Simulation summary

Calculations on a neutral Sc-on-Y antisite (site 2 of 3) in Y5Sc3As8 (space group R-3m) (32-atom cell, from the pure elements) with DFT (LDA) (remark: doubtful: it includes the strain energy of another functional's geometry) yield a defect formation enthalpy ΔHf of 0.57 eV. With hybrid DFT (HSE06), we obtain for KLiZnO₂ (space group C2/m) a calculated band gap of 3.90 eV. With hybrid DFT (HSE06), we obtain for the (110) surface plane of half-Heusler TiNiGe (space group F4̄3m) (11.9 Å film) a calculated band gap of 0.54 eV. Calculations on Pd₅ZnBi (space group P4/mmm) with r2SCAN+SOC yield a D(E) averaged from about 0.4 eV below to about 0.4 eV above EF of 0.527 states/eV per atom. With DFT (PBEsol), we obtain for Br substituting for Se (site 1 of 6) in a sheet of ordered W₀.₂Mo₀.₈S₀.₈Se₁.₂ (1 in 12) a substitution energy E_sub of 1.22 eV. With r2SCAN+rVV10, we obtain for the neutral vanadium vacancy (site 2 of 2) in V₂NbMoTe₈ (space group Pmm2) (24-atom cell, from the pure elements) a defect formation enthalpy ΔHf of 2.71 eV. With hybrid DFT (HSE06), we obtain for ordered Zr₀.₅Ti₀.₅Ag₄ (space group C2/m) a D(E) averaged from about 0.4 eV below to about 0.4 eV above EF of 0.410 states/eV per atom, a polycrystalline shear modulus in the Voigt-Reuss-Hill approximation of 32.46 GPa, a Hill-averaged Young's modulus of 87.79 GPa, a largest normal-mode wavenumber at the simulation cell's Brillouin-zone center of 212.8 cm^-1, a ΔH_mix relative to ZrAg₄ (Immm) and TiAg₄ (Immm) of 0.041 meV/atom and a ν_VRH of 0.352. Calculations on Ag₂ZnSnS₄ (space group Pmc2₁) with r2SCAN+SOC yield an average volume per atom of 23.1 Å³ per atom. With DFT (r2SCAN), we obtain for the (101̄0) surface plane of Ti₃W₃Al₂ (space group R32) (4.1 Å film) a D(E) averaged from about 0.2 eV below to about 0.2 eV above EF of 0.871 states/eV per atom. Calculations on Al₉NiPt₅ (space group R3) with MACE-MPA-0 (machine-learned potential) yield a polycrystalline shear modulus in the Voigt-Reuss-Hill approximation of 73.54 GPa, a Hill-averaged Young's modulus of 190.9 GPa, a largest normal-mode wavenumber at the simulation cell's Brillouin-zone center of 353.8 cm^-1, a ΔH_mix relative to Al₃Ni₂ (P3̄m1) and Al₃Pt₂ (P3̄m1) of 6.965 meV/atom, a ν_VRH of 0.298 and a polycrystalline longitudinal sound velocity of 5.349 km/s. With DFT (r2SCAN), we obtain for CsSnSb (space group C2/m) an a of 15.06 Å, a b-axis length of 4.444 Å, a c of 8.708 Å, a density of 4.925 g cm⁻³, an average nearest-neighbor distance of 3.272 Å and an angle β between the conventional lattice vectors a and c of 120.2 deg. Calculations on the (100) surface of Y3PSb2 (space group I4/mmm) (8.4 Å film) with DFT (r2SCAN) yield an average nearest-neighbor distance of 2.877 Å, a slab thickness between the outermost nuclei of 7.035 Å and a minimum interatomic distance of 2.752 Å. With hybrid DFT (HSE06), we obtain for the neutral Sb vacancy (site 4 of 6) in In₇AsSb₆ (space group R3m) (42-atom cell, from the pure elements) (remark: doubtful: it includes the strain energy of another functional's geometry) a defect formation enthalpy ΔHf of 2.83 eV. With DFT (LDA), we obtain for Zr₂ZnIn (space group I4/mmm) a calculated band gap of 0.00 eV. With MACE-MPA-0+D3(BJ) (machine-learned potential), we obtain for SnPtS2Te2 (space group Pm) a polycrystalline shear modulus in the Voigt-Reuss-Hill approximation of 21.02 GPa, a Hill-averaged Young's modulus of 56.01 GPa and a ν_VRH of 0.332. Calculations on the (110) surface of Ni3Fe (space group P4/mmm) (3.5 Å film) with DFT (r2SCAN) yield an E_surf of 2.45 J m-2. Calculations on the (100) surface plane of La₂Cr₂CSi₂ (space group I4/mmm) (6.0 Å film) with hybrid DFT (HSE06) yield a calculated band gap of 0.00 eV. Calculations on neutral Au on the Fe site in Sc₂FeAu (space group P4/mmm) (32-atom cell, from the pure elements) with DFT (PBEsol) yield a defect formation enthalpy ΔHf of -0.84 eV. Calculations on the (10-10) surface of BaAg2Al (space group P63/mmc) (4.0 Å film) with hybrid DFT (HSE06) yield a WF of 3.34 eV. With DFT (r2SCAN), we obtain for TiZn (space group P4/mmm) an a of 2.857 Å, a c of 3.724 Å, a density of 6.185 g cm⁻³, an average nearest-neighbor distance of 2.748 Å and a minimum interatomic distance of 2.748 Å. With DFT (PBEsol), we obtain for KClF₂ (space group R3̄m) (remark: without LO-TO splitting) a highest phonon wavenumber at q = 0 (without LO–TO splitting) of 462 cm^-1. Calculations on W substituting for Pt (site 3 of 3) in tetragonal Pt₃Al (space group P4/mbm) (1 in 24) with OFR2 (remark: doubtful: it includes the strain energy of another functional's geometry) yield a substitution energy E_sub of 1.34 eV. With DFT (PBEsol), we obtain for C substituting for B in Pd₁₃B₂ (space group P1̄) (1 in 4) a D(E) averaged from about 0.4 eV below to about 0.4 eV above EF of 0.980 states/eV per atom. With DFT (r2SCAN), we obtain for Ti substituting for Bi in FeBi₂O₆ (space group P4₂/mnm) (1 in 8) a substitution energy E_sub of -6.41 eV. With DFT (r2SCAN), we obtain for the neutral B vacancy in Pd₆B (space group C2/c) (42-atom cell, B-rich) (remark: doubtful) a defect formation enthalpy ΔHf of 1.66 eV. With DFT (PBEsol), we obtain for Li substituting for Cd in CdSe (space group Fm3̄m) (12.5% Li) a D(E) averaged from about 0.4 eV below to about 0.4 eV above EF of 0.431 states/eV per atom. With DFT (r2SCAN), we obtain for a neutral Co vacancy in V6RhCo (space group Pm-3) (32-atom cell, from the pure elements) a defect formation enthalpy ΔHf of 3.81 eV. With DFT (r2SCAN), we obtain for the (001) surface plane of AgAsS (space group Pnma) (5.9 Å film) an average nearest-neighbor distance of 2.220 Å, a slab thickness between the outermost nuclei of 4.276 Å and a minimum interatomic distance of 2.120 Å. With rVV10, we obtain for Br substituting for Te (next to 2 Mo and 1 Re) in Mo₂VReTe₈ (space group Pmm2) (12.5% Br) (remark: doubtful) a total magnetization of the cell of 0.736 μB. Calculations on the (101̄0) surface plane of Hf₆GaP₂ (space group P6̄2m) (18.5 Å film) with optB88-vdW yield a calculated band gap of 0.00 eV. Calculations on a neutral B interstitial in Ni3Cu (space group I4/mmm) (32-atom cell, Ni-rich) with DFT (r2SCAN) yield a defect formation enthalpy ΔHf of -0.16 eV. With hybrid DFT (HSE06), we obtain for Sc₄SiSe₃ (space group I4/mmm) a D(E) averaged from about 0.4 eV below to about 0.4 eV above EF of 0.318 states/eV per atom.